Simulation summary

With DFT (LDA), we obtain for Sb<sub>V</sub> in D022 VPt<sub>3</sub> (1-in-8 replacement) a DOS within ~0.4 eV of E<sub>F</sub> of 0.925 states/eV per atom, a spin polarization near E<sub>F</sub> of 12.87 %, a total magnetization of the cell of 2.927 μ_B and a maximum local spin moment of 0.789 μ_B.
With DFT-HSE06, we obtain for Sc<sub>14</sub>Hf<sub>14</sub>Ir<sub>19</sub>Pd<sub>2</sub> [P-1, No. 2] (dopant pair: middle) a DOS within ~0.4 eV of E<sub>F</sub> of 0.243 states/eV per atom.
Calculations on v<sub>Na</sub>[0] (site 1 of 2) in Na<sub>3</sub>GaF<sub>6</sub> [R-3, No. 148] (simulation box of 30 atoms) with DFT-HSE06 yield a calculated max. energy gap near E<sub>F</sub> of 8.217 eV, a calculated E<sub>LUMO</sub> − E<sub>HOMO</sub> of 0.000 eV, a total magnetization of the cell of 1 μ_B and a maximum local spin moment of 0.128 μ_B.
With DFT-PBEsol, we obtain for a Fe substitutional on Ge in stannite-type CZGS (1 in 4) a total magnetization of the cell of 3.924 μ_B and a maximum local spin moment of 3.031 μ_B.
With DFT (LDA), we obtain for PbSnTe<sub>2</sub> (11-20) [R-3m, No. 166] (4.5 Å thick layer) an ionization energy of 4.87 eV.
Calculations on CaPb<sub>2</sub>SnTe<sub>4</sub> [P2/m, No. 10] with mBEEF yield a formation energy from the elements of -0.71 eV atom⁻¹.
Calculations on Ir<sub>8</sub>Rh (100) [I4/mmm, No. 139] (8.1 Å thick layer) with DFT-PBEsol yield a γ<sub>surf</sub> of 3.39 J m⁻².
Calculations on GaB<sub>3</sub>P<sub>4</sub> [Amm2, No. 38] with PET-MAD-S 1.6 (machine-learned potential) yield a volume per atom of 14.4 Å^3/atom.
With vdW-DF, we obtain for Ge<sub>2</sub>BiGaTe<sub>5</sub> [R3m, No. 160] a DOS within ~0.4 eV of E<sub>F</sub> of 0.341 states/eV per atom.
With rVV10, we obtain for DySBr [Pmmn, No. 59] a maximum local spin moment of 4.841 μ_B.
Calculations on Y<sub>2</sub>Sb (100) [P4/nmm, No. 129] (6.6 Å thick layer) with r²SCAN+SOC (remark: doubtful: it includes the strain energy of another functional's geometry) yield a γ<sub>surf</sub> of 1.02 J m⁻².
Calculations on Se substituting for F (2-fold site) in BaYF5 [C2/c] (1 in 20) with GW (G0W0 from r²SCAN) yield a calculated max. energy gap near E<sub>F</sub> of 3.913 eV and a calculated E<sub>LUMO</sub> − E<sub>HOMO</sub> of 3.600 eV.
Calculations on a substitutional Ru impurity at the Ir site (site 2 of 2) in tetragonal TiCrIr6 [P4/mmm, no. 123] (sublattice concentration 1/24) with DFT-PBEsol (remark: doubtful) yield a total magnetization of the cell of 0.733 μ_B and a maximum local spin moment of 0.339 μ_B.
With HSE12, we obtain for Sn<sub>4</sub>GeTe<sub>5</sub> (100) [I4, No. 79] (4.9 Å thick layer) (remark: doubtful: the k-mesh, or the interpolation on it, may be too coarse) a calculated minimum direct energy gap of 1.105 eV.
With DFT (LDA), we obtain for a neutral Ag-on-Mg antisite (site 2 of 2) in Mg3AgIn12 [P4/mmm] (32-atom cell, from the pure elements) (remark: doubtful: it includes the strain energy of another functional's geometry) a formation enthalpy of 0.76 eV.
With DFT-HSE06, we obtain for rock-salt SrPo (001) (6.8 Å thick layer) a mean nearest-neighbour distance of 3.374 Å, a slab thickness between the outermost nuclei of 3.685 Å and a shortest nearest-neighbor distance of 3.374 Å.